Computed values

MnPbKCl5 in C2/c | r²SCAN+U+rVV10 | Curie–Weiss temperature -3.8 K
Ga2PtLi2 in R-3m | r²SCAN | average net Bader charge per Li atom 0.85 e | average net Bader charge per Pt atom -1.75 e | average net Bader charge per Ga atom 0.02 e
CaAu2Al2 in P4/nmm | r²SCAN | average net Bader charge per Ca atom 1.44 e | average net Bader charge per Au atom -2.36 e | average net Bader charge per Al atom 1.64 e
perovskite GaHoO3 | GW (G0W0@r²SCAN) (remark: 4f levels left out) | calculated band-gap energy 6.45 eV
V2Ba3Se3S4 in P6_3 | HSE06 | calculated minimum direct band gap 1.75 eV
Y3Cu11Si4 in P63/mmc | r²SCAN (remark: metallic, and in good metals electrons carry most of the heat) | Pugh's ductility index (B/G) 2.16 | speed of sound (longitudinal) 5.46 km s⁻¹ | transverse elastic wave velocity vt 2.92 km s⁻¹ | average sound velocity 3.26 km s⁻¹ | Debye temperature (ΘD) 399 K | minimum lattice thermal conductivity 1.1 W/m·K
FeDyTeO6 in P-31c | HSE06 (remark: 4f levels left out) | calculated minimum direct band gap 3.92 eV | calculated E_gap with SO coupling 3.87 eV
SnPbRb2Br6 in P2_1/c | HSE06 | calculated band-gap energy 2.18 eV
Zn2RuMg in P4/mmm | r²SCAN | electric field gradient Vzz at Mg 1.77 ×10²¹ V/m² | asymmetry parameter of the electric field gradient at Mg 0.00 | magnitude of e²qQ/h at the Mg site 8.54 MHz | maximum magnesium nuclear quadrupole resonance (NQR) frequency 2.56 MHz | electric field gradient Vzz at Ru 3.52 ×10²¹ V/m² | asymmetry parameter of the electric field gradient at Ru 0.00
Sr16Cu8O40BC7 in P1 | r²SCAN | DOS at the Fermi level 0.058 per eV per atom
NiCsAsO4 in R-3 | HSE06 | calculated band-gap energy 4.77 eV
AlMgRbF6 in Imma | r²SCAN | magnitude of e²qQ/h at the Mg site 5.29 MHz | maximum magnesium nuclear quadrupole resonance (NQR) frequency 1.56 MHz | electric field gradient Vzz at Al 1.45 ×10²¹ V/m² | asymmetry parameter of the electric field gradient at Al 0.02 | magnitude of e²qQ/h at the Al site 5.15 MHz | maximum aluminum nuclear quadrupole resonance (NQR) frequency 1.55 MHz